Calculated properties

Compound & Space group & Case & Functional & Remark & Result \\
\hline
L12 TaCo3 & Pm-3m & Na substituting for Co, 1 in 24 & PBEsol & - & electronic DOS in a window of about ±0.4 eV centered on the Fermi energy 1.106 states/eV per atom; spin polarisation of the electronic states near the Fermi level -3.35 %; largest atomic spin magnetic moment 0.144 μ_B \\
Hg$_3$S$_8$Zn$_5$ & Pm, monoclinic & neutral S vacancy (site 7 of 8), cell size N$_{atoms}$ = 32 & BEEF-vdW & - & calculated largest energy gap near the Fermi level 1.191 eV; calculated energy gap between occupied and unoccupied states 1.191 eV \\
LaO$_3$(001) surface & Cmcm, orthorhombic & 6.2 Å thick layer & r2SCAN & - & workfunction 4.02 eV \\
Sn5S6 & C2/m & (010) surface, 5.6 Å film & BEEF-vdW & - & E$_{surf}$ 0.64 J/m^2 \\
CdSc$_2$Se$_4$ & I4$_1$/amd, tetragonal & substitutional Ca impurity at the Sc site, 1 of 8 replaced & LDA & doubtful: it includes the strain energy of another functional's geometry & substitution energy E$_{sub}$ 1.20 eV \\
Pt$_7$Sc & Fm$\bar{3}$m, cubic & neutral Pt vacancy (next to 10 Pt and 2 Sc), cell size N$_{atoms}$ = 32 & r2SCAN & - & average displacement of first-nearest-neighbor atoms away from the defect site -0.063 angstrom; largest host-atom relaxation distance 0.120 angstrom \\
Mg2SeTe & P3m1 & (11-20) surface, 11.0 Å film & HISS & - & calculated E$_g$^dir 3.639 eV \\
CuGaTe2 & P3m1 & (11-20) surface, 6.4 Å film & PET-OMat-S (machine-learned potential) & - & E$_{surf}$ 0.23 J/m^2 \\
CuPdAu10 & C2/m & - & vdW-DF-cx & doubtful: it includes the strain energy of another functional's geometry & E$_f$ -0.01 eV/atom \\
BeS$_2$Zn & Pna2$_1$, orthorhombic & substitutional Al impurity at the Zn site, 1 of 8 replaced & HSE06 & - & substitution energy E$_{sub}$ 2.02 eV \\
Cs$_2$Hg$_3$Se$_4$ & C2/m, monoclinic & neutral interstitial Cs, cell size N$_{atoms}$ = 36 & mTASK & - & total magnetization of the cell 0.994 μ_B; largest atomic spin magnetic moment 0.237 μ_B \\
Ba$_8$Ga$_2$Zn & C2/m, monoclinic & - & PET-MAD-S 1.6 (machine-learned potential) & - & E$_f$ -0.22 eV/atom \\
InAlPAs & Pmm2 & - & LDA & - & calculated largest energy gap near the Fermi level 0.876 eV; calculated energy gap between occupied and unoccupied states 0.876 eV \\
CuTaZn$_2$(110) surface & P4mm, tetragonal & 7.9 Å thick layer & LDA & doubtful: it includes the strain energy of another functional's geometry & E$_{surf}$ 2.07 J/m^2 \\
Al$_5$Co$_2$IrNi$_2$(110) surface & P4mm, tetragonal & 8.2 Å thick layer & MS-B86bl & - & magnetization M 0.12 μ_B/atom \\
Ti6IrGe2 & P-62m & neutral Ti vacancy (13-fold site), 27-atom cell & r2SCAN+D3(BJ) & - & electronic DOS in a window of about ±0.4 eV centered on the Fermi energy 0.996 states/eV per atom \\